Computed values

Within PET-OMat-S (machine-learned potential), VZr5C4 (P-3m1) (remark: without LO-TO splitting) is found to have an ω_max(Γ) of 626 cm^-1. Within PBEsol, ZnMgO2 (P3m1) is found to have a total-energy difference E − E_Pmm2 of 4.80 meV per atom.